Q: What does CHGNet 0.3.0 (machine-learned potential) give for KLaZr2O6 (space group Pmma) (+1.5% biaxial strain in the (001) plane)?
A: The strain energy is 3.988 meV per atom and the mean in-plane normal stress in the tension-positive convention is 2.901 GPa.

Q: What does SevenNet-0+D3(BJ) (machine-learned potential) give for Mg₂ZnCl₆ (space group C2/m, no. 12) (+2% (100) biaxial strain)?
A: The strain energy is 2.328 meV per atom and the mean in-plane normal stress in the tension-positive convention is 0.790 GPa.

Q: What does Tersoff (force field) give for 33R-carborundum (+0.8% strain applied along the [0001] axis)?
A: The strain energy is 1.109 meV per atom and the axial stress under uniaxial loading (tensile positive) is 4.386 GPa.

Q: What does PET-MAD-S 1.6 (machine-learned potential) give for Ga₅N₂P₂As (space group R3m, no. 160) (+2% strain applied along the [0001] axis)?
A: The strain energy is 3.860 meV per atom and the axial stress under uniaxial loading (tensile positive) is 3.678 GPa.

Q: What does PET-MAD-S 1.6 (machine-learned potential) give for ordered BaZr₀.₅Ti₀.₅O₃ (space group Amm2, no. 38) (+1% strain applied along the [100] axis)?
A: The strain energy is 0.981 meV per atom and the axial stress under uniaxial loading (tensile positive) is 2.261 GPa.

Task: estimate the PBE result for GaBO2S (space group Ima2) (+3.6% shear strain between [010] and [001]).
Answer: strain energy 1.164 meV per atom and τ 0.736 GPa

Q: What does LDA give for zinc blende indium(III) antimonide (space group F4̄3m, no. 216) (-1.5% (001) biaxial strain)?
A: The strain energy is 2.988 meV per atom and the mean in-plane normal stress in the tension-positive convention is -0.967 GPa.

Q: What does PBE give for PtFeCo₃Ni₃ (space group P4mm, no. 99) ((001)-plane biaxial strain: -1.5%, cell clamped out of plane) (remark: doubtful)?
A: The strain energy is 8.099 meV per atom.

Task: estimate the Stillinger-Weber (force field) result for ordered CdS₀.₇₅Se₀.₂₅ (space group P3m1, no. 156) (-0.5% (0001) biaxial strain).
Answer: strain energy 0.519 meV per atom and mean in-plane normal stress in the tension-positive convention -0.663 GPa

Q: What does PET-OMat-S (machine-learned potential) give for ZrNbN₂ (space group P6̄m2, no. 187) (under uniaxial strain of +3.6% in the [112̄0] direction, other dimensions fixed)?
A: The strain energy is 20.98 meV per atom and the axial stress under uniaxial loading (tensile positive) is 15.67 GPa.

Task: estimate the r2SCAN+D3(BJ) result for protactinium(V) oxybromide (space group C2/m, no. 12) (sheared by +3.6% between the [100] and [010] axes).
Answer: strain energy 0.531 meV per atom and τ 0.159 GPa

Task: estimate the PET-MAD-S 1.6 (machine-learned potential) result for Sr2Bi2O4BrCl (space group Amm2) (-2.25% biaxial strain in the (001) plane).
Answer: strain energy 8.966 meV per atom and mean in-plane normal stress in the tension-positive convention -3.152 GPa

Q: What does PET-OMat-S (machine-learned potential) give for TiTa₄NbC₆ (space group P3m1, no. 156) (+0.8% strain applied along the [0001] axis)?
A: The strain energy is 0.843 meV per atom and the axial stress under uniaxial loading (tensile positive) is 2.982 GPa.

Task: estimate the PET-OMat-S (machine-learned potential) result for ordered Si₀.₅Ge₀.₅ (space group R3m, no. 160) (+1% (112̄0) biaxial strain).
Answer: strain energy 2.219 meV per atom and mean in-plane normal stress in the tension-positive convention 1.621 GPa

Q: What does Stillinger-Weber (force field) give for 8H-ZnS (space group P63mc) (+1% biaxial strain in the (10-10) plane, other dimensions held)?
A: The strain energy is 1.919 meV per atom and the mean in-plane normal stress in the tension-positive convention is 1.514 GPa.

Q: What does PET-OMat-S (machine-learned potential) give for W₂MoO₉ (space group Cmmm, no. 65) ((010)-plane biaxial strain: -4.5%, cell clamped out of plane)?
A: The strain energy is 100.7 meV per atom and the mean in-plane normal stress in the tension-positive convention is -25.52 GPa.

Task: estimate the PET-OMat-S (machine-learned potential) result for Zr₂MoRh₃ (space group R3̄m, no. 166) (+3% (0001) biaxial strain).
Answer: strain energy 26.67 meV per atom and mean in-plane normal stress in the tension-positive convention 8.000 GPa

Task: estimate the PET-OMat-S (machine-learned potential) result for BaPbZr₂O₆ (space group Pmm2, no. 25) (-3.6% strain applied along the [100] axis).
Answer: strain energy 12.28 meV per atom and axial stress under uniaxial loading (tensile positive) -6.806 GPa

Task: estimate the PBE result for α-quartz silicon dioxide (space group P3₂21, no. 154) (-3% (0001) biaxial strain).
Answer: strain energy 7.266 meV per atom and mean in-plane normal stress in the tension-positive convention -2.654 GPa

Q: What does PBEsol give for cubic trilithium bismuthide (+2.4% (001) biaxial strain)?
A: The strain energy is 2.053 meV per atom and the mean in-plane normal stress in the tension-positive convention is 0.863 GPa.

Task: estimate the MACE-MPA-0 (machine-learned potential) result for cobalt(II,III) sulfide (space group Fd3̄m, no. 227) (-0.75% strain applied along the [001] axis).
Answer: strain energy 0.399 meV per atom and axial stress under uniaxial loading (tensile positive) -1.193 GPa

Q: What does SevenNet-0 (machine-learned potential) give for TiNbCu4 (space group F-43m) (+3% biaxial strain in the (001) plane, other dimensions held)?
A: The strain energy is 19.79 meV per atom and the mean in-plane normal stress in the tension-positive convention is 7.426 GPa.

Task: estimate the PBE+D3(BJ) result for HfTaSi2O8 (space group C2/m) (-2.25% biaxial strain in the (100) plane).
Answer: strain energy 14.41 meV per atom and mean in-plane normal stress in the tension-positive convention -8.466 GPa

Task: estimate the PBE result for Hf₃Nb₅C₂N₆ (space group Amm2, no. 38) (+1% (001) biaxial strain) (remark: doubtful).
Answer: strain energy 3.708 meV per atom